Calculated properties

Compound; Symmetry; Functional; Result
Au3 Ca2 Sr2; R-3m, no. 166; r2SCAN; formation energy per atom -0.7 eV/atom
YSiO2N; Cmcm; r2SCAN; E(VB) − E(VB−1) 0.22 eV
P2 S8 Zn3; P-3m1, no. 164; r2SCAN; CBM effective mass 1.00 m₀
Bi5MnFe4O15; P1; r²SCAN+U; computed E_g^SOC 1.44 eV
Mg3Ag4Ga2; C2/m; r2SCAN; "unscreened Drude ħω_p 5.72 eV; smallest eigenvalue of the unscreened plasma frequency tensor 5.23 eV; position of the lowest plasmon resonance 10.13 eV; −ε′/ε″ (633 nm) 0.40; solar absorptance of an opaque sample 28 %; light transmittance τ_v of a 10 nm layer 15 %"
Ba2 Co2 O6 Pa1; R-3m, no. 166; HSE06; largest sphere-integrated Co moment magnitude 2.17 Bohr magnetons
Ni7 Ti1; Fm-3m, no. 225; r2SCAN; Ti magnetic moment -0.14 Bohr magnetons
Sr3Ta2O8; C2/c; r2SCAN; single-crystal elastic constant C46 3.3 GPa
Ga3 Na3 O8 V1; C2/m, no. 12; r²SCAN+U; "hole effective mass along a 9.4 m₀; m_h* (∥ b) 18 m₀"
ScHfGe2; Amm2; r2SCAN; "ε_2^inter(0.5 eV) 29; ε_2^inter(0.75 eV) 25; ε_2^inter(1 eV) 22; ε_2^inter(1.25 eV) 24; ε_2^inter(1.5 eV) 23; ε_2^inter(2 eV) 19"
Am1 La1 Li1 O6 Sb1; P-1, no. 2; r2SCAN; V/N 13 Å^3/atom
AlCl3 (aluminum trichloride); C2/m, no. 12; r²SCAN+rVV10 shifted to the HSE06 gap; "E_onset (direct absorption, α = 1/μm) 7.04 eV; computed onset–gap separation (E_onset − E_gap) 0.45 eV; E_onset (direct absorption, α = 10/μm) 7.34 eV; 589 nm absorption coefficient due to k-conserving transitions 0.00 per μm; ideal PCE at 0.5 μm absorber thickness (direct transitions only) 0.0 %"